DFT results

KLiTa2O6 (space group R32) by DFT (PBE) => effective mass of electrons 0.49 m_0